Calculated properties

interstitial O at the Σ11 symmetric tilt grain boundary (113)[1-10] in CoSi2 with the fluorite (CaF2) structure, most stable interstitial site that displaces no host atom, one solute atom per 0.94 nm² by DFT (r2SCAN) (remark: not checked against measurements; it's nearly two separate defects in one place) → segregation energy, E_seg, with the solute at an interstitial site in bulk CoSi2 as reference (negative for attraction) -1.16 eV